RPA+rSE@PBEsol//r2SCAN+rVV10 predicts that H2O adsorbate on a bare β-Si3N4(0001) slab (undissociated, 0.67 molecules/nm²) (remark: not checked against measurements; the search probably missed a loosely bound state; the surface is metastable, as it has a lower form; at best metastable, as a reacted form is lower in r2SCAN+rVV10) has an adsorption energy (negative if bound) of 1.06 eV.
r2SCAN+rVV10 predicts that borazine adsorbed on bare Cu(111) (undissociated, 1.14 molecules/nm²) (remark: this method missed its lab check) has an adsorption energy (negative if bound) of -1.00 eV.
RPBE//rev-vdW-DF2 predicts that AlHF2* on Ir(111) (remark: the same calculation in rev-vdW-DF2 missed its lab check; a bond is so stretched that an adsorbate may be little more than its pieces) has an adsorption energy (negative if bound) of -1.95 eV and a formation energy (against Al(s), HF(g) and H2(g)) of -4.03 eV.
rev-vdW-DF2//r2SCAN+rVV10 gives NF3 adsorbed on α-cristobalite SiO2(101) with 2.4 OSiMe3 and 2.4 OH per nm² (coverage 0.61 per nm², intact) (remark: not checked against measurements; one of several forms of this termination; at best metastable, as a reacted form is lower in r2SCAN+rVV10) an adsorption energy (negative if bound) of -0.19 eV.
RPBE-D3//r2SCAN+rVV10 predicts that TaF5 on an a-Al2O3 surface with an OH density of 7.2 nm⁻² (undissociated, 0.90 molecules/nm²) (remark: not checked against measurements; one small patch, and a learned potential made the glass; counts from the monomer, though the vapour can be largely dimers; the surface is metastable, as it has a lower form; a bond of the surface opens) has an adsorption energy (negative if bound) of -1.60 eV.
ωB97M-V//r2SCAN+rVV10 gives W(NtBu)2(NMe2)2 adsorbed on Si(110), with one H on each top Si atom (undissociated, 0.60 molecules/nm²) (remark: not checked against measurements) an adsorption energy (negative if bound) of -0.78 eV.
optB88-vdW//rev-vdW-DF2 gives Ru(C6H6)(chd) adsorbed on Ru(0001) precovered with 1.3 C6H6 per nm² (1.59 nm² cell, chd: 1,3-cyclohexadiene) (remark: the same calculation in rev-vdW-DF2 missed its lab check on clean surfaces) an adsorption energy (negative if bound) of -1.22 eV and a change in adsorption energy from the clean surface (positive if weaker) of 0.43 eV.
r2SCAN+rVV10 gives AlMe2Cl adsorbed on hydroxylated monoclinic HfO2(001), with 7.6 bridging OH per nm² (undissociated, 0.95 molecules/nm²) (remark: not checked against measurements; counts from the monomer, though the vapour can be largely dimers) an adsorption energy (negative if bound) of -2.28 eV.
rev-vdW-DF2 gives SiH3N(C(CH3)(NCH(CH3)2))(CH(CH3)2) on Si-terminated NiSi2(111) (remark: this method missed its lab check) an adsorption energy (negative if bound) of -0.65 eV and a formation energy (against CH4(g), NH3(g), SiH4(g) and H2(g)) of 5.83 eV.
r2SCAN+rVV10 predicts that Si0.5Ge0.5(100)-(2×1) with Cl-capped dimers (one Cl per dimer atom) and adsorbed SiH4 (undissociated, 0.82 molecules/nm²) (remark: not checked against measurements; one random arrangement of the alloy) has an adsorption energy (negative if bound) of -0.14 eV.
r2SCAN+rVV10//rev-vdW-DF2 gives adsorbed SiCl3CH3 on the silicon-terminated (210) surface of HfSi (indexed with b < c < a) (remark: the same calculation in rev-vdW-DF2 missed its lab check) an adsorption energy (negative if bound) of -0.76 eV and a formation energy (against CH4(g), SiH4(g), HCl(g) and H2(g)) of -3.25 eV.
r2SCAN+rVV10 gives RuCp2 adsorbed on bare β-Ga2O3(010) (undissociated, 0.73 molecules/nm²) (remark: not checked against measurements; the surface is metastable, as it has a lower form) an adsorption energy (negative if bound) of -1.26 eV.